First-principles data

r²SCAN predicts that Y4AsS2 (C2/m, #12) has an Y 4d electron count per atom (filled states) of 2.1, a mean energy of the filled yttrium 4d states measured from the Fermi level of -2.65 eV, an As 4s electron count per atom (filled states) of 1.5, a mean energy of the filled arsenic 4s states measured from the Fermi level of -11.17 eV, an As 4p electron count per atom (filled states) of 3.8 and a mean energy of the filled arsenic 4p states measured from the Fermi level of -3.02 eV.

r²SCAN predicts that intermetallic Ca5Sn3 (I4/mcm, #140) has a Sn 5s electron count per atom (filled states) of 1.7, a mean energy of the filled tin 5s states measured from the Fermi level of -6.58 eV, a Sn 5p electron count per atom (filled states) of 4.2 and a mean energy of the filled tin 5p states measured from the Fermi level of -1.14 eV.

r²SCAN gives YMg2SnN (yttrium magnesium tin nitride) (P4/mmm, #123) an Y 4d electron count per atom (filled states) of 2.2, a mean energy of the filled yttrium 4d states measured from the Fermi level of -3.30 eV, a Sn 5s electron count per atom (filled states) of 1.5, a mean energy of the filled tin 5s states measured from the Fermi level of -8.08 eV, a Sn 5p electron count per atom (filled states) of 3.8 and a mean energy of the filled tin 5p states measured from the Fermi level of -2.60 eV.

r2SCAN+rVV10 predicts that C17H13NO3 (P-1, #2) has a C 2p electron count per atom (filled states) of 2.7, a VBM-referenced center of mass of the occupied C 2p partial DOS of -4.78 eV, a H 1s electron count per atom (filled states) of 0.7, a VBM-referenced center of mass of the occupied H 1s partial DOS of -5.48 eV, an O 2p electron count per atom (filled states) of 4.5 and a VBM-referenced center of mass of the occupied O 2p partial DOS of -3.61 eV.

r²SCAN predicts that CrNi9Al2 (P4/mmm) has a Cr 3d electron count per atom (filled states) of 5.1, a mean energy of the filled chromium 3d states measured from the Fermi level of -2.59 eV, a Ni 3d electron count per atom (filled states) of 8.8, a mean energy of the filled nickel 3d states measured from the Fermi level of -2.12 eV, an Al 3p electron count per atom (filled states) of 2.4 and a mean energy of the filled aluminum 3p states measured from the Fermi level of -4.40 eV.

r²SCAN predicts that Ba2Au6InGe (barium gold indium germanide) (C2/m, #12) has an In 5p electron count per atom (filled states) of 2.7, a mean energy of the filled indium 5p states measured from the Fermi level of -3.03 eV, a Ge 4s electron count per atom (filled states) of 1.6, a mean energy of the filled germanium 4s states measured from the Fermi level of -8.92 eV, a Ge 4p electron count per atom (filled states) of 3.3 and a mean energy of the filled germanium 4p states measured from the Fermi level of -3.63 eV.

r²SCAN predicts that Sr2GeO4 (Ama2, #40) has a Ge 4s electron count per atom (filled states) of 0.5, a VBM-referenced center of mass of the occupied Ge 4s partial DOS of -6.05 eV, a Ge 4p electron count per atom (filled states) of 1.0, a VBM-referenced center of mass of the occupied Ge 4p partial DOS of -3.27 eV, an O 2p electron count per atom (filled states) of 5.2 and a VBM-referenced center of mass of the occupied O 2p partial DOS of -1.62 eV.

r²SCAN gives intermetallic MgNiIn (Pnma, #62) a Ni 3d electron count per atom (filled states) of 9.0, a mean energy of the filled nickel 3d states measured from the Fermi level of -1.66 eV, an In 5s electron count per atom (filled states) of 1.5, a mean energy of the filled indium 5s states measured from the Fermi level of -5.75 eV, an In 5p electron count per atom (filled states) of 2.8 and a mean energy of the filled indium 5p states measured from the Fermi level of -2.52 eV.

r²SCAN predicts that TaRhIrAl (I-4m2) has a Ta 5d electron count per atom (filled states) of 3.8, a mean energy of the filled tantalum 5d states measured from the Fermi level of -3.98 eV, a Rh 4d electron count per atom (filled states) of 8.3, a mean energy of the filled rhodium 4d states measured from the Fermi level of -3.65 eV, an Ir 5d electron count per atom (filled states) of 8.0 and a mean energy of the filled iridium 5d states measured from the Fermi level of -3.97 eV.

r2SCAN+rVV10 predicts that Cs2PbCeSe4 (P2/m) has a Ce 4f electron count per atom (filled states) of 1.0, a VBM-referenced center of mass of the occupied Ce 4f partial DOS of -0.93 eV, a Se 4p electron count per atom (filled states) of 4.7 and a VBM-referenced center of mass of the occupied Se 4p partial DOS of -1.63 eV.

r²SCAN gives intermetallic PtAg6 (R-3m, #166) a Pt 5d electron count per atom (filled states) of 9.4, a mean energy of the filled platinum 5d states measured from the Fermi level of -2.26 eV, an Ag 4d electron count per atom (filled states) of 9.9 and a mean energy of the filled silver 4d states measured from the Fermi level of -4.66 eV.

r2SCAN+U gives Cs2Co(SO4)2·6H2O Tutton's salt a S 3p electron count per atom (filled states) of 1.2, a VBM-referenced center of mass of the occupied S 3p partial DOS of -6.20 eV, an O 2p electron count per atom (filled states) of 5.0 and a VBM-referenced center of mass of the occupied O 2p partial DOS of -3.64 eV.

r2SCAN+rVV10 predicts that Ba3Cd2As4 (barium cadmium arsenide) (C2/m, #12) has an As 4p electron count per atom (filled states) of 4.6 and a mean energy of the filled arsenic 4p states measured from the Fermi level of -2.13 eV.

r²SCAN gives RbK3Cd2Pb2 (Pm) a Pb 6s electron count per atom (filled states) of 1.8, a VBM-referenced center of mass of the occupied Pb 6s partial DOS of -8.07 eV, a Pb 6p electron count per atom (filled states) of 3.9 and a VBM-referenced center of mass of the occupied Pb 6p partial DOS of -1.06 eV.

r²SCAN predicts that Ti2Ni2IrCuAl2 (P-4m2, #115) has a Ti 3d electron count per atom (filled states) of 2.9, a mean energy of the filled titanium 3d states measured from the Fermi level of -2.68 eV, a Ni 3d electron count per atom (filled states) of 8.9, a mean energy of the filled nickel 3d states measured from the Fermi level of -2.37 eV, an Ir 5d electron count per atom (filled states) of 8.1 and a mean energy of the filled iridium 5d states measured from the Fermi level of -3.82 eV.

r²SCAN gives Ca2Fe2P2N (C2/m, #12) a Fe 3d electron count per atom (filled states) of 6.6, a VBM-referenced center of mass of the occupied Fe 3d partial DOS of -3.16 eV, a P 3p electron count per atom (filled states) of 4.4, a VBM-referenced center of mass of the occupied P 3p partial DOS of -3.28 eV, a N 2p electron count per atom (filled states) of 4.5 and a VBM-referenced center of mass of the occupied N 2p partial DOS of -3.91 eV.

r²SCAN predicts that HoCoGa (Pnma) has a Ga 4p electron count per atom (filled states) of 2.5 and a mean energy of the filled gallium 4p states measured from the Fermi level of -2.43 eV.

r²SCAN predicts that Ca2IrSi2 (calcium iridium silicide) (C2/m, #12) has an Ir 5d electron count per atom (filled states) of 8.3, a mean energy of the filled iridium 5d states measured from the Fermi level of -3.18 eV, a Si 3p electron count per atom (filled states) of 3.4 and a mean energy of the filled silicon 3p states measured from the Fermi level of -2.81 eV.

r²SCAN gives Ba3AlHO4 (Pnma, #62) a Ba 5p electron count per atom (filled states) of 5.9, a VBM-referenced center of mass of the occupied Ba 5p partial DOS of -10.73 eV, an Al 3p electron count per atom (filled states) of 0.7, a VBM-referenced center of mass of the occupied Al 3p partial DOS of -2.36 eV, an O 2p electron count per atom (filled states) of 5.4 and a VBM-referenced center of mass of the occupied O 2p partial DOS of -1.25 eV.

r2SCAN+rVV10 predicts that CsTlTe2 (cesium thallium telluride) (I4/mcm, #140) has a Cs 5p electron count per atom (filled states) of 6.0, a VBM-referenced center of mass of the occupied Cs 5p partial DOS of -8.26 eV, a Tl 6s electron count per atom (filled states) of 1.3, a VBM-referenced center of mass of the occupied Tl 6s partial DOS of -6.03 eV, a Tl 6p electron count per atom (filled states) of 1.6 and a Te 5s electron count per atom (filled states) of 1.8.

r2SCAN+rVV10 gives YAsTe (Pnma, #62) an Y 4d electron count per atom (filled states) of 2.0, an As 4s electron count per atom (filled states) of 1.7, a VBM-referenced center of mass of the occupied As 4s partial DOS of -10.76 eV, an As 4p electron count per atom (filled states) of 3.4, a VBM-referenced center of mass of the occupied As 4p partial DOS of -3.10 eV and a Te 5s electron count per atom (filled states) of 1.7.

r²SCAN predicts that CeIr3Si2 (cerium iridium silicide) (P6/mmm, #191) has a Ce 5d electron count per atom (filled states) of 2.2, a mean energy of the filled cerium 5d states measured from the Fermi level of -3.22 eV, a Ce 4f electron count per atom (filled states) of 1.2, a mean energy of the filled cerium 4f states measured from the Fermi level of -0.47 eV, an Ir 5d electron count per atom (filled states) of 8.1 and a mean energy of the filled iridium 5d states measured from the Fermi level of -3.45 eV.

r²SCAN predicts that Li3Pu3SnS8 (lithium plutonium tin sulfide) (R-3m, #166) has a Pu 6d electron count per atom (filled states) of 2.0, a Pu 5f electron count per atom (filled states) of 5.2, a mean energy of the filled plutonium 5f states measured from the Fermi level of -0.91 eV, a Sn 5s electron count per atom (filled states) of 1.2, a mean energy of the filled tin 5s states measured from the Fermi level of -8.41 eV and a Sn 5p electron count per atom (filled states) of 1.9.

r²SCAN gives ScCoAs (scandium cobalt arsenide) (P-62m, #189) a Sc 3d electron count per atom (filled states) of 2.0, a mean energy of the filled scandium 3d states measured from the Fermi level of -2.78 eV, a Co 3d electron count per atom (filled states) of 7.9, a mean energy of the filled cobalt 3d states measured from the Fermi level of -2.03 eV, an As 4s electron count per atom (filled states) of 1.5 and a mean energy of the filled arsenic 4s states measured from the Fermi level of -12.32 eV.